DFT results

Within r2SCAN+rVV10 on rev-vdW-DF2 geometries, an ordered monolayer of the amine C4H11N (R-NH2 → RNH2*, R = butyl) on bare Au(111) (4.58 molecules per nm², 1 per cell) (remark: not checked against measurements; without the herringbone reconstruction) is found to have a reaction energy per molecule (from the uncoated surface and the gas, negative if favourable) of -0.81 eV and a work function of the uncoated surface of 5.25 eV. Within BEEF-vdW on rev-vdW-DF2 geometries, an ordered monolayer of the carboxylic acid C12H22O2 (R-COOH → RCOO* + H*, R = undec-10-enyl, H* on a surface anion) on uncoated AlN(10-10) substrate (4.32 molecules/nm², 2 per cell) (remark: not checked against measurements) is found to have a reaction energy per molecule (from the uncoated surface and the gas, negative if favourable) of -4.56 eV. Within r2SCAN+rVV10 on rev-vdW-DF2 geometries, an ordered monolayer of the alcohol C10H5F17O (R-OH → RO* + H*, R = 1H,1H,2H,2H-perfluorodecyl, H* on a surface anion) on bare anatase TiO2(101) (3.45 molecules per nm², 2 per cell) (remark: not checked against measurements; protons moved, so the layer isn't quite the equation's product) is found to have a reaction energy per molecule (from the uncoated surface and the gas, negative if favourable) of -1.87 eV. An ordered monolayer of the thiol C11H24S (R-SH → RS* + ½ H2, R = undecyl) on clean Al(111) (4.84 molecules/nm², 1 per cell) was studied in BEEF-vdW on rev-vdW-DF2 geometries (remark: not checked against measurements; a thicker slab binds a little more weakly), where its reaction energy per molecule (from the uncoated surface and the gas, negative if favourable) equals -1.55 eV. Within optB88-vdW on rev-vdW-DF2 geometries, an ordered monolayer of the amine C10H6F17N (R-NH2 → RNH2*, R = 1H,1H,2H,2H-perfluorodecyl) on clean Ni(111) (2.75 molecules/nm², 1 per cell) (remark: not checked against measurements) is found to have a reaction energy per molecule (from the uncoated surface and the gas, negative if favourable) of -2.19 eV. An ordered monolayer of the thiol C11H24OS (R-SH → RS* + ½ H2, R = 11-hydroxyundecyl) on clean Ta(110) (3.72 molecules/nm², 2 per cell) was studied in BEEF-vdW on rev-vdW-DF2 geometries (remark: not checked against measurements), where its reaction energy per molecule (from the uncoated surface and the gas, negative if favourable) equals -3.23 eV and its work function of the uncoated surface equals 5.01 eV. An ordered monolayer of the alcohol C12H26O (R-OH → RO* + H*, R = dodecyl, H* on a surface anion) on bare wurtzite ZnO(10-10) (3.98 molecules per nm², 2 per cell) was studied in optB88-vdW on rev-vdW-DF2 geometries (remark: not checked against measurements; protons moved, so the layer isn't quite the equation's product), where its reaction energy per molecule (from the uncoated surface and the gas, negative if favourable) equals -2.79 eV. An ordered monolayer of the thiol C10H5F17S (R-SH → RS* + ½ H2, R = 1H,1H,2H,2H-perfluorodecyl) on bare Ir(111) (2.62 molecules per nm², 1 per cell) was studied in BEEF-vdW on rev-vdW-DF2 geometries (remark: not checked against measurements; a thicker slab probably binds a little more strongly), where its reaction energy per molecule (from the uncoated surface and the gas, negative if favourable) equals -2.25 eV. Within optB88-vdW on rev-vdW-DF2 geometries, an ordered monolayer of the phosphonic acid C18H39O3P (R-PO(OH)2 → RPO3H* + ½ H2, R = octadecyl) on clean Pt(111) (5 molecules/nm², 1 per cell) (remark: not checked against measurements; includes a rearrangement of the surface) is found to have a reaction energy per molecule (from the uncoated surface and the gas, negative if favourable) of -2.96 eV. An ordered monolayer of the thiol C12H26S (R-SH → RS* + ½ H2, R = dodecyl) on clean Co(0001) (5.44 molecules/nm², 2 per cell) was studied in BEEF-vdW on rev-vdW-DF2 geometries (remark: not checked against measurements), where its reaction energy per molecule (from the uncoated surface and the gas, negative if favourable) equals -1.95 eV and its work function of the uncoated surface equals 5.14 eV. An ordered monolayer of the phosphonic acid C10H6F17O3P (R-PO(OH)2 → RPO3H* + H*, R = 1H,1H,2H,2H-perfluorodecyl, H* on a surface anion) on bare α-Al2O3(1-102) (2.74 molecules per nm², 2 per cell) was studied in BEEF-vdW on rev-vdW-DF2 geometries (remark: not checked against measurements; protons moved, so the layer isn't quite the equation's product), where its reaction energy per molecule (from the uncoated surface and the gas, negative if favourable) equals -4.35 eV. An ordered monolayer of the carboxylic acid C12H22O2 (R-COOH → RCOO* + ½ H2, R = undec-10-enyl) on bare Rh(111) (4.02 molecules per nm², 1 per cell) was studied in rev-vdW-DF2 (remark: not checked against measurements), where its reaction energy per molecule (from the uncoated surface and the gas, negative if favourable) equals -1.64 eV, its reaction energy per area (from the uncoated surface and the gas, negative if favourable) equals -6.6 eV/nm² and its work function of the uncoated surface equals 5.47 eV. Within optB88-vdW on rev-vdW-DF2 geometries, an ordered monolayer of the thiol C4H10S (R-SH → RS* + H*, R = butyl, H* on a surface anion) on bare tetragonal SrTiO3(001), TiO2-ended (3.3 molecules/nm², 1 per cell) (remark: not checked against measurements) is found to have a reaction energy per molecule (from the uncoated surface and the gas, negative if favourable) of -1.48 eV. An ordered monolayer of the carboxylic acid C19H38O2 (R-COOH → RCOO* + ½ H2, R = octadecyl) on bare CoSi2(111), ending in a Si-Co-Si trilayer (5.47 molecules/nm², 2 per cell) was studied in rev-vdW-DF2 (remark: not checked against measurements), where its reaction energy per molecule (from the uncoated surface and the gas, negative if favourable) equals -1.29 eV, its reaction energy per area (from the uncoated surface and the gas, negative if favourable) equals -7.1 eV/nm² and its work function of the uncoated surface equals 5.30 eV. An ordered monolayer of the carboxylic acid C5H10O2 (R-COOH → RCOO* + ½ H2, R = butyl) on uncoated ZrN(100) substrate (4.77 molecules/nm², 1 per cell) was studied in r2SCAN+rVV10 on rev-vdW-DF2 geometries (remark: not checked against measurements), where its reaction energy per molecule (from the uncoated surface and the gas, negative if favourable) equals -3.45 eV and its work function of the uncoated surface equals 2.28 eV. An ordered monolayer of the sulfonic acid C4H10O3S (R-SO3H → RSO3* + H*, R = butyl, H* on a surface anion) on bare hexagonal La2O3(0001) (3.74 molecules per nm², 2 per cell) was studied in BEEF-vdW on rev-vdW-DF2 geometries (remark: not checked against measurements; includes a rearrangement of the surface), where its reaction energy per molecule (from the uncoated surface and the gas, negative if favourable) equals -2.50 eV. An ordered monolayer of the amine C10H6F17N (R-NH2 → RNH2*, R = 1H,1H,2H,2H-perfluorodecyl) on uncoated TiN(100) substrate (3.74 molecules/nm², 2 per cell) was studied in BEEF-vdW on rev-vdW-DF2 geometries (remark: not checked against measurements), where its reaction energy per molecule (from the uncoated surface and the gas, negative if favourable) equals -1.45 eV and its work function of the uncoated surface equals 3.14 eV. An ordered monolayer of the carboxylic acid C13H10O2 (R-COOH → RCOO* + H*, R = biphenyl-4-yl, H* on a surface anion) on uncoated GaN(10-10) substrate (2.43 molecules/nm², 2 per cell) was studied in BEEF-vdW on rev-vdW-DF2 geometries (remark: not checked against measurements), where its reaction energy per molecule (from the uncoated surface and the gas, negative if favourable) equals -3.62 eV. An ordered monolayer of the aminosilane C11H19NSi (O-H* + R-SiMe2(NMe2) → O-SiMe2R* + HNMe2, R = benzyl) on fully OH-capped 4H-SiC(0001) surface, one OH per topmost Si (2.44 molecules/nm², 1 per cell) was studied in optB88-vdW on rev-vdW-DF2 geometries (remark: not checked against measurements; on the hexagonally stacked one of this polytype's two terraces), where its reaction energy per molecule (from the uncoated surface and the gas, negative if favourable) equals -0.60 eV. An ordered monolayer of the phosphonic acid C12H27O3P (R-PO(OH)2 → RPO3H* + H*, R = dodecyl, H* on a surface anion) on bare rutile SnO2(110) (4.66 molecules per nm², 2 per cell) was studied in rev-vdW-DF2 (remark: not checked against measurements; sensitive to the slab's thickness; not every molecule is bonded to the surface), where its reaction energy per molecule (from the uncoated surface and the gas, negative if favourable) equals -3.45 eV and its reaction energy per area (from the uncoated surface and the gas, negative if favourable) equals -16.1 eV/nm². Within r2SCAN+rVV10 on rev-vdW-DF2 geometries, an ordered monolayer of C6H6O (R-OH → RO* + H*, R = phenyl, H* on a surface anion) on bare RuO2(110) (5.1 molecules per nm², 2 per cell) (remark: not checked against measurements; r2SCAN+rVV10's magnetism here may be an artefact; without spin, though the layer may be magnetic) is found to have a reaction energy per molecule (from the uncoated surface and the gas, negative if favourable) of -1.93 eV. Within optB88-vdW on rev-vdW-DF2 geometries, an ordered monolayer of the carboxylic acid C5H10O2 (R-COOH → RCOO* + H*, R = butyl, H* on a surface anion) on bare rutile GeO2(110) (3.74 molecules per nm², 2 per cell) (remark: not checked against measurements; sensitive to the slab's thickness) is found to have a reaction energy per molecule (from the uncoated surface and the gas, negative if favourable) of -2.41 eV. Within r2SCAN+rVV10 on rev-vdW-DF2 geometries, an ordered monolayer of the carboxylic acid C13H23F3O2 (R-COOH → RCOO* + ½ H2, R = 12,12,12-trifluorododecyl) on bare NiAl(110) (3.46 molecules per nm², 2 per cell) (remark: not checked against measurements) is found to have a reaction energy per molecule (from the uncoated surface and the gas, negative if favourable) of -2.48 eV and a work function of the uncoated surface of 4.86 eV. Within BEEF-vdW on rev-vdW-DF2 geometries, an ordered monolayer of the silanetriol C4H12O3Si (O-H* + R-Si(OH)3 → O-Si(OH)2R* + H2O, R = butyl) on hydroxylated monoclinic ZrO2(-111) with 4.5 bridging OH per nm² (2.25 molecules/nm², 1 per cell) (remark: not checked against measurements; the silanes aren't cross-linked; protons moved, so the layer isn't quite the equation's product; includes a rearrangement of the surface) is found to have a reaction energy per molecule (from the uncoated surface and the gas, negative if favourable) of -1.38 eV.